Simulation summary

We ran harmonic transition-state theory on rev-vdW-DF2 on Mo(CO)6* → Mo(CO)5* + CO* on Mo(110) precovered with 11.4 H atoms/nm² (slab area 1.75 × 10⁻¹⁴ cm² per cell) (remark: this method missed its lab check on clean surfaces' barriers; may be too fast, as any rise to the separated fragments isn't counted) and found that its log10 of the forward rate constant in s⁻¹ (200 °C) is 12.5, its log10 of the forward rate constant in s⁻¹ (300 °C) is 12.6, its log10 of the forward rate constant in s⁻¹ (400 °C) is 12.7 and its log10 of the reaction probability per collision from the gas (300 °C, if the layer doesn't block it) is 0.0.

When Mg on Si's site next to N on O's site in α-quartz SiO2 [P3221] (charge +1, spin 1, about C1 symmetry, nucleus: Mg with 4 O at 1.84 to 2.19 Å, part of the defect, 3.49 Å from the atom with the most spin) is calculated with DD-PBE0 on HSE06 geometries (remark: the isotropic part lacks core polarization), the isotropic ²⁵Mg hyperfine coupling a is 0.08 MHz and the axial ²⁵Mg hyperfine coupling b (A∥ = a + 2b) is -0.10 MHz.

When the gas-phase reaction AlCl3(NH3) → AlCl3 + NH3 is calculated with r2SCAN-D4//PBE0-D3(BJ) (remark: this method missed its lab check), the bond dissociation enthalpy at 298 K is 157.4 kJ/mol.

We ran r²SCAN on ReTaSi [#189] (DFT-r2SCAN optimised crystal structure) and found that its ballistic conductance per area (across the (0001) plane) is 0.519 ×10¹⁵ S/m², its ballistic conductance per area (across the (10-10) plane) is 0.365 ×10¹⁵ S/m², its ballistic conductance per area (across the (11-20) plane) is 0.369 ×10¹⁵ S/m² and its ballistic conductance per area (across the (10-11) plane) is 0.513 ×10¹⁵ S/m².

When an In atom (neighbours O at 2.05, 2.15, 2.16, 2.21 and 2.39 Å; nearest metal Zn at 2.93 Å; 2.14 Å from the defect) at an O vacancy (charge +1; the missing O was bonded to 3 In and 1 Ga; nearest metals In at 2.0 Å, In at 2.1 Å, In at 2.4 Å, Ga at 2.4 Å and Ga at 2.9 Å) in amorphous InGaZnO4 (a-InGaZnO4) is calculated with LAK on r2SCAN geometries (remark: a learned potential made the glass; this form is never the stable one in HSE06), the net s spin on the atom (in its PAW sphere) is 0.010 electrons, the net p spin on the atom (in its PAW sphere) is 0.014 electrons and the net d spin on the atom (in its PAW sphere) is 0.009 electrons.

When Ti (hcp) bicrystal with a (11-24) symmetric tilt boundary, rotation axis [1-100] is calculated with r²SCAN (remark: r2SCAN puts another bulk phase lower; may depend on the cell's size; the boundary is a wide layer), the radius of the largest interstitial hole, to the nearest nucleus is 2.05 Å.

When the gas-phase dissociative ionization e⁻ + MoCpMe(CO) → MoCp(CO) + CH3⁺ + 2 e⁻ is calculated with ωB97M-V//ωB97X-D3(BJ) (remark: not checked against measurements; a ground state's spin is unsure), the thermochemical threshold energy at 0 K is 12.20 eV.

We ran scalar-relativistic CCSD(T) on a pair of neutral Al and V atoms in vacuum (lowest state found, referenced to the free atoms) (remark: not checked against measurements) and found that its interaction energy (0.45 Å apart) is 878.1 eV, its interaction energy (0.5 Å apart) is 647.3 eV, its interaction energy (0.6 Å apart) is 381.5 eV, its interaction energy (0.7 Å apart) is 245.3 eV, its interaction energy (0.8 Å apart) is 163.6 eV and its interaction energy (0.9 Å apart) is 106.6 eV.

We ran transition-state theory on HSE06-D3(BJ)//r2SCAN+rVV10 on the reaction O-H* + HfCp2Cl2 → O-Hf(C5H5)2Cl* + HCl (HfCp2Cl2 = dichlorobis(cyclopentadienyl)hafnium) on amorphous HfO2 with 6.7 OH per nm² (1.19 nm² cell, gas at 10 Pa) (remark: r2SCAN+rVV10 missed its lab check on sticking probabilities; one patch of a glass that a learned potential made) and found that its Arrhenius activation energy of the reaction from the adsorbed state (250 °C) is 0.81 eV, its log10 of the rate constant of the reaction from the adsorbed state in s⁻¹ (250 °C) is 5.6, its log10 of the reverse rate constant in s⁻¹ (250 °C) is 11.3 and its log10 of the reaction probability per collision (250 °C) is 0.0.

When an O atom (bonded to 4 In; 3.50 Å from the defect) at interstitial H (charge -1; as a hydroxyl; nearest metals In at 2.6 Å, In at 2.6 Å, Zn at 2.7 Å, In at 2.8 Å and In at 2.8 Å) in amorphous oxide with a metal composition of In:Ga:Zn = 4:1:1 is calculated with HSE06 on r2SCAN geometries (remark: such values missed their lab check; a learned potential made the glass; metals trap two of the electrons, and in HSE06 such forms are almost never as stable as charge +1; the sign means little, as η is near 1), the quadrupole coupling C_Q of ¹⁷O is -2.78 MHz.

We ran scalar-relativistic PBE0 on a pair of neutral S and Ti atoms in vacuum (vs. E_cm, classical scattering on the repulsive part of V(r), lowest state found) (remark: not checked against measurements) and found that its momentum-transfer cross section (at 100 eV) is 3.19 Å², its momentum-transfer cross section (at 300 eV) is 1.90 Å², its momentum-transfer cross section (at 1000 eV) is 0.884 Å² and its momentum-transfer cross section (at 3000 eV) is 0.391 Å².

We ran r2SCAN+rVV10 on α-Al2O3(0001) following HF adsorption on the bare surface to θ = 15.3 nm⁻² (periodic surface cell, 1.37 nm² in area) (remark: a rebuilt layer, which a real surface needn't reach) and found that its shift of the vacuum level from the unmodified surface (against the potential deep in the slab) is 1.19 eV.

When the reaction Ru(C2H5)Cp(CO)2* + O* → Ru(cyclo[CCHCHCHCH])(C2H5)(CO)2* + OH* on Ru(0001) precovered with 5.0 O per nm² (slab area 1.59 × 10⁻¹⁴ cm² per cell) is calculated with rev-vdW-DF2 (remark: this method missed its lab check on clean surfaces' barriers; the clean surface's cell may differ in width), the energy of the transition state less that on the clean surface, both relative to the gas is 0.89 eV.

When interstitial W in ZrO2 [P42/nmc] is calculated with r²SCAN (remark: this charge state isn't settled), the Bader charge of the W atom (defect charge +6) is 2.96 e, the Bader charge of the W atom (defect charge +5) is 2.64 e, the Bader charge of the W atom (defect charge +4) is 2.35 e and the Bader charge of the W atom (defect charge +2) is 1.70 e.

We ran RPBE//rev-vdW-DF2 on the reaction Ir(MeCp)(chd)(g) + 12 (CH3)2NNH2(g) → Ir(s) + 12 CH3NCH2(g) + 12 HCN(g) + 39/2 H2(g) (chd: 1,3-cyclohexadiene) (remark: this method missed its lab check, putting depositions too far uphill) and found that its electronic reaction energy is 16.26 eV, its reaction free energy with each gas at 1 bar (200 °C) is -10.81 eV, its reaction free energy with each gas at 1 bar (300 °C) is -15.26 eV and its reaction free energy with each gas at 1 bar (400 °C) is -19.77 eV.

We ran HSE06 on r2SCAN geometries on an O atom (bonded to 3 In; to 2 In and 1 Zn without the defect; 3.79 Å from the defect) at interstitial H (charge -1; as a hydroxyl; nearest metals Ga at 2.4 Å, Zn at 2.4 Å, Ga at 2.6 Å, In at 2.8 Å and Zn at 2.9 Å) in amorphous oxide with a metal composition of In:Ga:Zn = 2:2:1 (remark: such values missed their lab check; a learned potential made the glass; it may ionize in a larger cell; metals trap two of the electrons, and in HSE06 such forms are almost never as stable as charge +1) and found that its quadrupole coupling C_Q of ¹⁷O is 5.18 MHz.

We ran r2SCAN on r2SCAN+rVV10 geometries on a surface O atom (bonded to H and Zn, and to W of the adsorbate; 0.8 Å above the adsorbate-free surface's top heavy atom) beside the adsorbed product of the step O-H* + WF6 → O-WF5* + HF on hydroxylated wurtzite ZnO(0001), with 5.6 bridging OH per nm² (coverage 0.92 per nm²) (remark: the slab has an unscreened polarization field; the product may have lower forms; less sure, as electrons probably drifted into a level that the hole pulls down) and found that its Bader charge of O (with the core hole, counting its charge) is -0.80 e.

When Si at the Σ5 (210)[001] symmetric tilt grain boundary in fcc Cu (one solute atom per 0.86 nm²) is calculated with RPBE (remark: only its sign in r2SCAN was checked against measurements), the Rice-Wang change in the work of separation per solute atom (negative if embrittling) (solute left where the cleavage finds it) is 0.10 eV.

We ran r2SCAN+rVV10 on single Ta atom on S-deficient freestanding monolayer 1T-ZrS2, with a closest pair of S atoms removed from the top and bottom surfaces (remark: this method missed its lab check; includes a lasting relaxation of the sheet; the empty opening is metastable) and found that its energy relative to the free atom (at the transition state for passing through) is -4.88 eV, its energy relative to bulk Ta (at the transition state for passing through) is 3.43 eV and its energy relative to an adatom on the pristine sheet (at the transition state for passing through) is 0.91 eV.

We ran DD-r2SCAN on Pd on Mg's site in MgO [Fm-3m] (in its lowest form at each charge) (remark: not checked against measurements) and found that its relaxation volume (charge +1, Fermi level at the valence band top) is 3.3 Å³ and its relaxation volume (charge +1, Fermi level at the conduction band bottom) is 13.7 Å³.

When Mo60Si15N25 (amorphous) (generated by melt quenching) is calculated with LDA on PBEsol geometries (remark: a learned potential made the glass), the density of states at the Fermi level is 0.58 states/(eV atom).

When the reaction O-H* + Hf(NMe2)4 → O-Hf(NMe2)3* + HNMe2 (Hf(NMe2)4 = tetrakis(dimethylamido)hafnium) at a full inhibitor layer of butanethiol (bound by BuSH + OH* → C4H9S* + H2O; 2.7 per nm²), less one molecule per cell, on amorphous TiO2 with 4.1 OH/nm² (1.46 nm² of surface per supercell) is calculated with optB88-vdW//r2SCAN+rVV10 (remark: not checked against measurements; from a constrained structure, not a true saddle; one patch of a glass that a learned potential made; the true top may be higher), the transition-state energy (relative to the separated reactants) is -1.71 eV, the activation barrier (from the adsorbed state) is 0.31 eV and the shift of the transition-state energy by the inhibitor (inhibited less uninhibited surface, each at its best site) is 0.46 eV.

When gaseous ZrCpBr (name: bromo(cyclopentadienyl)zirconium) is calculated with CCSD(T)//ωB97X-D3(BJ) (remark: not checked against measurements), the vertical ionization energy is 6.43 eV, the adiabatic ionization energy is 6.41 eV and the vertical electron affinity is 0.76 eV.

We ran transition-state theory on HSE06-D3(BJ)//r2SCAN+rVV10 on the reaction RuO4 → RuO4* (in which the surface's Si-N bond parts) at a full inhibitor layer of butylamine (bound by BuNH2 → C4H11N*; 1.7 per nm²), less one molecule per cell, on amorphous Si3N4 with 4.3×10¹⁴ cm⁻² NH2 and 4.3×10¹⁴ cm⁻² NH (1.16 nm² slab cell, gas phase at 10 Pa) (remark: not checked against measurements; a lower path may exist; from a constrained structure, not a true saddle; its edge-sharing tetrahedra may be unusually reactive; one patch of a glass that a learned potential made; the adsorbed precursor is ionized, so this holds only at about one per cell; the slab has a lower form; with estimated vibrations) and found that its log10 of the rate constant of the reaction from the adsorbed state in s⁻¹ (250 °C) is -4.8.

When a Ta atom (bonded to 5 F and H) of intact adsorbed TaF5 on dimerized Si(100) (2×1) with a monolayer of H, one on each dimer atom (surface coverage 0.85 nm⁻²) is calculated with PBEsol ΔSCF on r2SCAN+rVV10 geometries (remark: its lab check passed, but had no case like this; its calibration, in a metal, may not carry over; less sure, as electrons probably drifted into a level that the hole pulls down; less sure for a transition metal in a compound), the core-level Ta 4f7/2 binding energy (from the vacuum level of the adsorbate-free surface, calibrated to one measured line) is 32.51 eV.

We ran DD-PBE0 on interstitial H in amorphous In2O3 (mean over sites, Fermi level at the conduction band minimum, against ½H2) (remark: a learned potential made the glass; not checked against measurements) and found that its formation energy (charge +1) is -1.11 eV and its formation energy (charge -1, counting only the hydride at -1) is 1.24 eV.

We ran RPBE on rescaled r2SCAN geometries on an oxygen interstitial (O_i) in platinum dialuminide (PtAl2) [#225] (at 1 bar O2, assuming no compound formation) (remark: not checked against measurements; a lower, broken-up form of the interstitial isn't counted; beyond the dilute limit, so only a formal value) and found that its log10 of the solubility in O atoms per host atom (100 °C) is 13.0, its log10 of the solubility in O atoms per host atom (400 °C) is 5.6 and its log10 of the solubility in O atoms per host atom (800 °C) is 2.2.

When an O atom (bonded to 1 Ga and 3 Zn; 3.59 Å from the defect) at interstitial H (charge -1; as H on metal; nearest metals Ga at 1.6 Å, In at 2.2 Å, Zn at 2.5 Å, In at 3.4 Å and Ga at 3.5 Å) in amorphous oxide with a metal composition of In:Ga:Zn = 1:1:4 is calculated with r²SCAN (remark: not checked against measurements; a learned potential made the glass; usually not the lowest form at this charge; includes a lasting rearrangement of the glass; without the cell's charged background, about 0.2 eV higher per unit of positive charge; with the core hole its sign may differ), the initial-state O 1s binding-energy shift (relative to its element's mean in the defect-free film) is 0.25 eV and the initial-state O 1s binding-energy shift (relative to the same atom without the defect) is 0.07 eV.

We ran HSE06 (partly with r2SCAN force constants) + T-matrix and Boltzmann transport on molybdenum incorporated on the aluminum sublattice (Mo_Al) in w-aluminum nitride (1E20 defects/cc, defect charge +3, free-carrier scattering off) (remark: the same calculation in r2SCAN missed its lab check on dopants that give free carriers; the defect's scattering is probably a little low; from a small supercell, whose images affect the defect strongly) and found that its lattice thermal conductivity at 300 K (perpendicular to c) is 122 W/(m K) and its lattice thermal conductivity at 300 K (along c) is 115 W/(m K).